Calculated properties

HSE06 run on monoclinic hafnium(IV) oxide (P21/c, monoclinic), carbon-on-oxygen substitution neighboring a lanthanum-on-hafnium substitution, charge -2, spin 1/2, on the O site with 4 Hf at a mean 2.20 Å, about C1 symmetry, nucleus: Hf with 6 O at 2.05 to 2.34 Å and 1 C at 2.15 Å, 2.15 Å from the atom with the most spin finished: Voronoi spin population of the atom = 0.018 electrons, d-orbital spin population in the atom's PAW sphere = 0.016 electrons
r²SCAN molecular dynamics run on bare W(110) surface, one impact of a neutral 75 eV Ar atom, normally incident on a substrate at 0 K, aimed 0.1 Å off the outermost tungsten atom, along a line 0.10 Å from top-layer tungsten and 1.48 Å from tungsten 2.1 Å beneath the top, depths from the outermost substrate atom, negative on the vacuum side (remark: one trajectory, not a mean) finished: PE gain (t = 0.7 fs) = -0.03 eV, PE gain (t = 4.1 fs) = -0.03 eV, PE gain (t = 7.5 fs) = 0.09 eV, PE gain (t = 10.9 fs) = 0.95 eV, PE gain (t = 14.4 fs) = 11.31 eV, PE gain (t = 18.5 fs) = 62.87 eV
HSE06 run on a-SnO2 with interstitial H, N = 156 atoms, sample 5, EF − E_CBM = 0, with respect to ½H2 (remark: a learned potential made the glass; the activation energy is too high, to judge by measurements on In-Ga-Zn oxides) finished: sum of the lowest formation energy and the long-range migration barrier, charge +1 = -0.56 eV
r²SCAN+rVV10//rev-vdW-DF2 run on BH3 adsorbed on Ir(111) precovered with 1.9 hfac per nm², 1.61 nm² cell, hfac: hexafluoroacetylacetonate (remark: the same calculation in rev-vdW-DF2 missed its lab check on clean surfaces; the clean surface's cell may differ in width) finished: ΔΔE_ads vs. clean surface (positive = weaker binding) = 0.08 eV
RPBE on rescaled r²SCAN geometries run on Ni2Al3 (P-3m1, trigonal), freestanding NW (wire axis ∥ [10-10], D = 0.47 nm), 9-atom Al5Ni4 repeat unit, axial transport at 300 K (remark: not checked against measurements; partly reconstructed from the ideal cut; functionals differ widely on its moments; its moments gain little, and may vanish with more k-points) finished: ballistic conductance for a Fermi level shift of -0.2 eV = 1.99 G₀, ballistic conductance for a Fermi level shift of -0.1 eV = 2.36 G₀, ballistic conductance for a Fermi level shift of +0.1 eV = 2.30 G₀, ballistic conductance for a Fermi level shift of +0.2 eV = 2.34 G₀
HSEsol run on rhombohedral LaAlO3 (R-3c), Mg on Al's site next to Si on Al's site, in its lowest form at each charge (remark: not checked against measurements) finished: (+/0) CTL above the VBM = 0.17 eV
PBEsol on HSE06 geometries run on h-boron nitride, antisite nitrogen on the boron sublattice neighboring a boron vacancy, at the measured lattice, charge 0, spin 1/2, about Cs symmetry, nucleus: B with 3 N at 1.40 to 1.46 Å, 2.84 Å from the atom with the most spin finished: a_iso(¹¹B) = -4.87 MHz, dipolar hyperfine coupling T of ¹¹B (A∥ = a_iso + 2T) = 2.76 MHz, e²qQ/h for ¹¹B = 3.45 MHz, Voronoi spin population of the atom = 0.001 electrons
BEEF-vdW on rev-vdW-DF2 geometries run on pristine Ni(111), ordered monolayer of the amine C8H19N (R-NH2 → RNH2*, R = octyl), packing density 5.5 molecules/nm², 2 per supercell (remark: not checked against measurements; uncertain by about 0.2 μB; not every molecule is bonded to the surface) finished: spin moment of the ferromagnetic slab after coating minus that before = -0.1 μB per molecule
TASK on r²SCAN+rVV10 geometries run on 2H-WSe2 (P63/mmc) with Br on 2.08% of the Se sites (6.7×10²⁰ cm⁻³), bulk layered crystal, periodic array of neutral dopants, at the undoped r2SCAN+rVV10 lattice, no spin-orbit coupling (remark: the same calculation in HSE06 missed its lab check; the sampled k-points may miss some valleys) finished: electron optical effective mass (undoped host, same electron concentration, jellium background) = 0.566 m_e, unscreened plasma energy ħω_p of the undoped host at the same electron density in jellium = 1.28 eV
r²SCAN with HSE06 band edges run on InAlP2 (P-4m2, tetragonal), oxygen at an interstitial site, using elemental reference phases for the atomic chemical potentials (remark: a lower state may be missing; not checked against measurements) finished: formation energy for EF in the middle of the band gap = -2.16 eV, thermodynamically stable charge state at EF = E_VBM + Eg/2 = 0.00 e
RPBE//rev-vdW-DF2 run on SiH4 on Mo(110) in the presence of preadsorbed acac (1.7 ligands/nm²), 1.75 nm² cell, acac: acetylacetonate (remark: the same calculation in rev-vdW-DF2 missed its lab check on clean surfaces; the layer rearranges into a higher form than its reference, and a lower one may exist; an adsorbed state may be short-lived; it may split as it lands; the search may have missed a lower arrangement of the layer) finished: adsorption energy E_ads (negative = bound) = -1.51 eV
r²SCAN run on amorphous 1:3:6 indium-gallium-zinc oxide, O atom (bonded to 1 Ga and 3 Zn; 3.24 Å from the defect) at an O vacancy with one H 2.5 Å away (charge -1; as H on metal; the missing O was bonded to 1 Ga and 2 Zn; the metals nearest to the vacant site are Zn at 1.3 Å, Ga at 1.7 Å, Ga at 2.8 Å, Zn at 2.9 Å and Zn at 3.4 Å) (remark: such values missed their lab check; a learned potential made the glass; metals trap two of the electrons, and in HSE06 such forms are almost never as stable as charge +1) finished: ¹⁷O quadrupolar coupling constant C_Q = 4.44 MHz, quadrupole asymmetry parameter η = 0.51
HSE06 run on alpha-aluminum(III) oxide, platinum at an interstitial site, overall spin moment 0 μB when the defect charge is +4, 1 μB when it is +3 (remark: the same atoms are lower as another defect; an unsure charge correction; such barriers missed their lab check, and real ones can be far lower) finished: activation barrier for capture of an electron at charge +4, Marcus model = 2.45 eV, classical barrier to hole trapping by the defect in charge state +3, from configuration-coordinate curves = 0.03 eV, hole capture barrier from Marcus theory (initial charge state +3) = 0.02 eV
RPBE//rev-vdW-DF2 run on CH3-precovered Ru(0001) (5.9 CH3 per nm²) with adsorbed OOH, A = 1.02 nm² (remark: the same calculation in rev-vdW-DF2 missed its lab check on clean surfaces; an adsorbed state may be short-lived; a bond is so stretched that an adsorbate may be little more than its pieces; includes a transfer of charge that depends on the cell, and is probably overstated) finished: ΔΔE_ads vs. clean surface (positive = weaker binding) = 0.48 eV
PBEsol run on OH-terminated α-cristobalite SiO2(101) with 4.9 single Si-OH groups per nm², band of the bend of NH bonded to Mo and N (the lower in wavenumber of 2 such; one mode per cell) at the reacting site after the step O-MoCl4* + N2H4 → O-MoCl3(NHNH2)* + HCl (earlier: MoCl5 binds at O-H and loses Cl as HCl), simulation cell of 1.6 nm² (remark: such values missed their lab check in r2SCAN+rVV10; the product may have lower forms) finished: harmonic vibrational frequency = 721 cm⁻¹
LAK on r²SCAN geometries run on amorphous In-Ga-O with In:Ga = 1:2, O atom (bonded to 3 Ga at 1.83 to 1.99 Å), quenched structure 8, no defects (remark: such values missed their lab check; a learned potential made the glass) finished: ¹⁷O quadrupolar coupling constant C_Q = 4.50 MHz
r²SCAN run on amorphous In-Ga-Zn oxide (In:Ga:Zn = 3:2:1), In atom (neighbours O at 2.08, 2.13, 2.22, 2.26, 2.27 and 2.58 Å; nearest metal In at 3.17 Å; 2.59 Å from the defect) at interstitial H (charge +1; as a hydroxyl; nearest metals Ga at 2.4 Å, Zn at 2.4 Å, Zn at 2.6 Å, In at 2.6 Å and In at 2.7 Å) (remark: not checked against measurements; a learned potential made the glass; without the cell's charged background, about 0.2 eV higher per unit of positive charge; with the core hole its sign may differ) finished: initial-state In 1s core-level binding energy shift relative to the In average in the defect-free film = 0.40 eV, initial-state chemical shift of the In 1s XPS binding energy from the same atom's defect-free value = 0.41 eV
one-shot HSE06 on r²SCAN+rVV10 orbitals and geometries run on unsupported 6-cation-layer Hf0.5Zr0.5O2 (100) slab cleaved from the centrosymmetric orthorhombic Pbcn phase, orientation given in the axes of a 4.9 × 5.7 × 5.2 Å cell, Hf planes alternating with Zr planes, 1 HF per surface, in-plane cell area 30 Å² (remark: not checked against measurements; sensitive to the arrangement of H; the k-mesh can miss a band edge) finished: E_vac − E_CBM(bulk) averaged over both faces = 2.60 eV
r²SCAN run on amorphous Ga-Zn-O with Ga:Zn = 1:1, O atom (bonded to 2 Ga and 1 Zn; 3.69 Å from the defect) at an O vacancy (charge +2; the missing O was bonded to 2 Ga and 1 Zn; nearest metals Zn at 1.5 Å, Ga at 2.1 Å, Ga at 2.9 Å, Zn at 3.1 Å and Ga at 3.3 Å) (remark: such values missed their lab check; a learned potential made the glass; includes a lasting rearrangement of the glass) finished: ¹⁷O quadrupolar coupling constant C_Q = 5.12 MHz, quadrupole asymmetry parameter η = 0.53
HISS run on cubic yttrium sesquioxide, titanium-on-yttrium substitution, at the Y site with 6 O neighbors (average distance 2.28 Å), spin moment 0 μB in the +1 charge state and 1 μB in the 0 charge state (remark: the host also self-traps holes; such values missed their lab check) finished: Eem for hole capture at q = 0 (vertical, if radiative) = 2.47 eV, vertical absorption energy for exciting a valence band electron to the defect at charge +1 = 5.22 eV
ωB97X-D3(BJ) run on product-side complex on the gas-phase ligand-exchange pathway from Mo(CH3)3F3 + Al(CH3)3 to Mo(CH3)4F2 + Al(CH3)2F, in the singlet electronic state finished: length of the Mo–F bond that is cleaved in the reaction = 2.20 Å, Mayer bond order of the Mo–F bond broken in the reaction = 0.35, length of the Al–C bond that is cleaved in the reaction = 3.36 Å, Mayer bond order of the Al–C bond broken in the reaction = 0.00, Mo-C bond distance (bond that forms during the reaction) = 2.14 Å, Mo–C Mayer BO (bond made in the reaction) = 1.13
r²SCAN ΔSCF run on zinc-blende AlAs (F-43m), C on As's site next to O on As's site, charge 0, atom: Al with 1 C at 1.94 Å and 2 As at 2.45 Å, 1.9 Å from the defect (remark: such values missed their lab check, which had only other elements; one k-point can split like atoms by about 0.3 eV) finished: Al 2p core-level shift relative to the perfect crystal = 0.52 eV, initial-state contribution to the Al 2p core-level shift relative to the perfect crystal = 0.40 eV, final-state contribution to the Al 2p core-level shift relative to the perfect crystal = 0.12 eV
HSE06 run on Ga3AlP4 (P-43m), interstitial Ni, an ordered alloy (remark: a lower state may be missing; this method missed its lab check on levels) finished: ZPL of the conduction-band-to-defect transition (initial charge state +1) = 1.29 eV, dFC (electron capture, initial charge state +1) = 0.19 eV, mean phonon energy ħω for electron capture at q = +1 = 27 meV, lower bound on the Huang–Rhys factor S for electron capture in charge state +1 = 7.1, classical barrier for electron capture by multiphonon emission at a center of charge +1 = 1.54 eV, luminescence peak if a centre of charge +1 captures an electron radiatively = 1.09 eV
HSE06 run on Mg at the Ga site near the interface of pseudomorphic Al0.25Ga0.75N on a GaN(0001) substrate, 4.0 Å into the Al0.25Ga0.75N from interface 1, the Ga face, (0001), of GaN against Al0.25Ga0.75N (remark: one site in one model; shallow levels aren't counted) finished: equilibrium charge state with EF = E_VBM of GaN = 0.00 e, favored charge state under n-type-limit conditions, EF = EC of GaN = -1 e
DD-PBE0 on HSE06 geometries run on wurtzite AlN (P63mc), Hf on Al's site next to Si on Al's site, charge -1, spin 1/2, about Cs symmetry, nucleus: N with 3 Al at 1.86 to 1.89 Å and 1 Hf at 2.11 Å, 2.11 Å from the atom with the most spin, mean of 2 alike finished: ¹⁴N isotropic hyperfine coupling constant = 1.75 MHz, ¹⁴N dipolar HFCC A_dip (A∥ = A_iso + 2A_dip) = 1.43 MHz, CQ(¹⁴N) = -0.91 MHz, Voronoi spin population of the atom = 0.042 electrons
r²SCAN run on amorphous In-Ga-O with In:Ga = 1:5, O atom (bonded to 3 Ga; 2.90 Å from the defect) at an O vacancy holding one H (charge +1; as H on metal; the missing O was bonded to 4 Ga; nearest metals Ga at 1.9 Å, Ga at 2.2 Å, Ga at 2.3 Å, Ga at 2.5 Å and Ga at 3.3 Å) (remark: not checked against measurements; a learned potential made the glass; without the cell's charged background, about 0.2 eV higher per unit of positive charge; with the core hole its sign may differ) finished: initial-state O 1s core-level binding energy shift relative to the O average in the defect-free film = 0.19 eV, initial-state chemical shift of the O 1s XPS binding energy from the same atom's defect-free value = 0.42 eV
harmonic transition-state theory on r²SCAN+rVV10//rev-vdW-DF2 run on PH2* dissociation to PH* + H* at the (100) surface of rhodium (remark: the same calculation in rev-vdW-DF2 missed its lab check on barriers; the saddle is mainly another motion than the bond's breaking) finished: log10 of the rate constant of the forward reaction in s⁻¹ at 200 °C = 12.4, log10 of the rate constant of the forward reaction in s⁻¹ at 300 °C = 12.4, log10 of the rate constant of the forward reaction in s⁻¹ at 400 °C = 12.4, log10 of the backward rate constant in site⁻¹ s⁻¹ at 300 °C and unit coverages = -2.2
r²SCAN on r²SCAN+rVV10 geometries run on pristine Pd(111), surface Pd atom (bonded to 9 Pd, and to Al of the adsorbate; level with the adsorbate-free surface's top heavy atom; one of 3 alike) beside reacted AlEt3 (split into C2H5Al (on Pd) and 2 × C2H5 (on Pd)), surface coverage 0.95 nm⁻² (remark: other products may be lower) finished: ground-state partial charge on Pd from Bader analysis = -0.40 e, Bader charge on Pd in the core-hole state, including the charge of the hole = -0.13 e, initial-state ΔBE(Pd 3d5/2) range across like atoms (max − min) = 0.07 eV
r²SCAN run on F-43m GaAs containing 3.4×10²⁰ cm⁻³ of Zr_Ga defects (1.56% of Ga sites), neutral dopants arranged periodically, cell fixed to the undoped r2SCAN cell (remark: not checked against measurements) finished: computed band gap change due to dopant-induced lattice strain alone = -0.043 eV
optB88-vdW//rev-vdW-DF2 run on atomically adsorbed hydrogen on N(CH3)2-covered RuAl(100) (Al-terminated, initial N(CH3)2 coverage 3.7/nm²), A = 1.07 nm² (remark: the same calculation in rev-vdW-DF2 missed its lab check on clean surfaces; the layer has a lower arrangement that the search missed) finished: formation energy w.r.t. H2 gas = -0.18 eV, ΔΔE_ads vs. clean surface (positive = weaker binding) = 0.07 eV
PBEsol + non-self-consistent spin-orbit coupling on rescaled r²SCAN geometries run on hafnium disilicide (HfSi2) (Cmcm, orthorhombic), isolated 2.43 nm thick (010) slab, 16 atomic layers thick, terminated on each side by Si 2.10 Å above the next Hf plane before relaxation, current in the [100] direction at 300 K (remark: not checked against measurements) finished: width-normalised Sharvin conductance GSh/W = 12.2 G₀/nm, Sharvin conductance per unit cross section GSh/A = 0.390 ×10¹⁵ S/m², bulk-normalized ballistic conductance per area = 1.06, conductivity ratio σ/σ_bulk assuming equal, constant relaxation times = 0.909
ωB97X-D3(BJ) run on protonolysis reaction BCl2F(g) + HF(g) → BClF2(g) + HCl(g) finished: length of the reacting B–Cl bond in the first reactant = 1.74 Å, Mayer bond order of the reacting B-Cl bond in the first reactant = 1.31, Hirshfeld charge of B in the first reactant = 0.25 e, separation between the H and F atoms of the second reactant's reacting bond = 0.93 Å, Mayer bond order in reactant 2 of the H–F bond involved in the reaction = 0.97